| formula | symmetry | system | method | remark | electronic density of states near the Fermi level (within about 0.2 eV) [states/eV per atom] |
|---|---|---|---|---|---|
| CaPt$_2$Y (110) | #123 | film thickness 7.3 Å | r²SCAN | doubtful | 0.569 |
| Ru$_6$Ti$_5$W | - | film, in (001) orientation,, thickness ≈ 13 Å, indexed as {110} in the underlying cubic cell, Al substituted for the outermost Ru | SG4 | - | 0.573 |
| NpSi | #63 | - | PBEsol | - | 1.834 |
| AlCu$_5$Zn$_2$ (100) | #139 | film thickness 9.3 Å | r²SCAN | doubtful | 0.260 |
| Ag$_3$Cu (11$\bar{2}$0) | #187 | film thickness 7.0 Å | r2SCAN+D4 | doubtful: the cells may differ in a second way, such as a distortion that only some of them made, so their differences needn't come from the stated change | 0.295 |
| Ta11Nb | Cmmm | (010) surface, 7.0 Å film | optPBE-vdW | - | 1.379 |
| CaSr$_3$Zn$_2$ | - | film, in (110) orientation,, ~8 Å thick, outermost Ca replaced by Cd | HSE06 | - | 0.712 |
| AlGa$_3$La (100) | #107 | film thickness 9.0 Å | HSE06 | - | 0.252 |